Within r²SCAN, a (010)-oriented surface of ScGaTi₂NbSbO₁₂ [#8] is found to have an ionization potential of 8.0 eV.
Within r2SCAN+rVV10, the (001) surface of Cs2Cd3Te4 [Ibam] is found to have an ionization potential of 3.1 eV.
Within r²SCAN, a (0001)-oriented surface of LiInP [#164] is found to have an ionization potential of 3.4 eV.
Within r2SCAN+D4, the (0001) surface of AlGeS [R-3m] is found to have an ionization potential of 4.1 eV.